{"formula": "SiBr₃ surface species on tetragonal MoSi₂(110) with Mo and Si in the outermost layer", "xc": "rev-vdW-DF2", "shortest Br–Mo bond length between adsorbate and surface [Å]": 2.73, "shortest Si–Mo bond length between adsorbate and surface [Å]": 2.48, "shortest Si_ads–Si_surf distance [Å]": 2.76, "largest Br-Si bond length inside the adsorbate [Å]": 2.60}